Computed values

HfTi4Fe5 (P4/mmm)
functional: r2SCAN
rigidity modulus: 111 GPa
elastic modulus (E): 281 GPa
transverse contraction ratio: 0.26
density ρ: 8.17 g/cm³
incompressibility K: 199 GPa
universal anisotropy index A^U: 0.41

hexagonal NbSeS (P63mc)
functional: r2SCAN+rVV10
rigidity modulus: 30.5 GPa
elastic modulus (E): 75.3 GPa
transverse contraction ratio: 0.24
density ρ: 5.41 g/cm³
incompressibility K: 35.4 GPa
universal anisotropy index A^U: 4.1

monoclinic CoAu2Sn4 (C2/m)
functional: r2SCAN
rigidity modulus: 33.0 GPa
elastic modulus (E): 87.1 GPa
transverse contraction ratio: 0.32
density ρ: 10.1 g/cm³
incompressibility K: 80.5 GPa
universal anisotropy index A^U: 2.4

YRhIrGe2 (I-4m2)
functional: r2SCAN
rigidity modulus: 79.9 GPa
elastic modulus (E): 205 GPa
transverse contraction ratio: 0.28
density ρ: 10.1 g/cm³
incompressibility K: 156 GPa
universal anisotropy index A^U: 0.14

elpasolite (dipotassium sodium hexafluoroaluminate)
functional: r2SCAN
rigidity modulus: 33.7 GPa
elastic modulus (E): 83.8 GPa
transverse contraction ratio: 0.24
density ρ: 3.04 g/cm³
incompressibility K: 54.4 GPa
universal anisotropy index A^U: 0.07
observed: density 3.002 g/cm³ (elpasolite, calculated from X-ray cell)

triclinic C4H14MnN8O6 (P-1)
functional: r2SCAN+rVV10
rigidity modulus: 8.5 GPa
elastic modulus (E): 22.9 GPa
transverse contraction ratio: 0.34
density ρ: 1.75 g/cm³
incompressibility K: 16.5 GPa
universal anisotropy index A^U: 6.6

tetragonal Hf3Pd12In (P4/mmm)
functional: r2SCAN
rigidity modulus: 84.3 GPa
elastic modulus (E): 219 GPa
transverse contraction ratio: 0.30
density ρ: 12.6 g/cm³
incompressibility K: 184 GPa
universal anisotropy index A^U: 0.29

tetragonal Pd5ZnSb (P4/mmm)
functional: r2SCAN
rigidity modulus: 49.5 GPa
elastic modulus (E): 134 GPa
transverse contraction ratio: 0.35
density ρ: 10.4 g/cm³
incompressibility K: 152 GPa
universal anisotropy index A^U: 1.4

tetragonal Ba2Ag3ZnGa4 (P-4m2)
functional: r2SCAN
rigidity modulus: 18.6 GPa
elastic modulus (E): 50.2 GPa
transverse contraction ratio: 0.35
density ρ: 6.76 g/cm³
incompressibility K: 54.2 GPa
universal anisotropy index A^U: 1.3

tetragonal Sc3RhAl2 (P4/mmm)
functional: r2SCAN
rigidity modulus: 42.2 GPa
elastic modulus (E): 111 GPa
transverse contraction ratio: 0.31
density ρ: 4.40 g/cm³
incompressibility K: 97.3 GPa
universal anisotropy index A^U: 3.3

triclinic Ag2CdZn3Ga2S8 (P1)
functional: r2SCAN
rigidity modulus: 25.4 GPa
elastic modulus (E): 68.0 GPa
transverse contraction ratio: 0.34
density ρ: 4.50 g/cm³
incompressibility K: 70.3 GPa
universal anisotropy index A^U: 0.22

tetragonal Rh2FeSn (I4/mmm)
functional: r2SCAN
rigidity modulus: 84.2 GPa
elastic modulus (E): 222 GPa
transverse contraction ratio: 0.32
density ρ: 10.6 g/cm³
incompressibility K: 200 GPa
universal anisotropy index A^U: 0.33

monoclinic HfTi2Pd4As4 (Pm)
functional: r2SCAN
rigidity modulus: 54.4 GPa
elastic modulus (E): 144 GPa
transverse contraction ratio: 0.33
density ρ: 8.84 g/cm³
incompressibility K: 136 GPa
universal anisotropy index A^U: 0.23

cubic SrCu3O4 (Pm-3n)
functional: r2SCAN
rigidity modulus: 77.9 GPa
elastic modulus (E): 200 GPa
transverse contraction ratio: 0.29
density ρ: 6.24 g/cm³
incompressibility K: 155 GPa
universal anisotropy index A^U: 0.19

Na3AlH6 (Fm-3m)
functional: r2SCAN
rigidity modulus: 16.2 GPa
elastic modulus (E): 41.6 GPa
transverse contraction ratio: 0.29
density ρ: 1.49 g/cm³
incompressibility K: 32.4 GPa
universal anisotropy index A^U: 0.67
observed: Na3AlH6 (P21/c): density 1.455 g/cm³

orthorhombic Sc3Zr (Pmmn)
functional: r2SCAN
rigidity modulus: 35.2 GPa
elastic modulus (E): 89.3 GPa
transverse contraction ratio: 0.27
density ρ: 3.87 g/cm³
incompressibility K: 64.6 GPa
universal anisotropy index A^U: 0.01